Formula & Symmetry & Method & Remark & Energy of mixing from SrGe2Br6 and SrGe2Cl6 in the C2/m structure [meV/atom] \\
\hline
SrGe$_2$BrCl$_5$ & Cm, #8 & r²SCAN+rVV10 & doubtful: the cell and its end members may not have kept one structure & -15.62 \\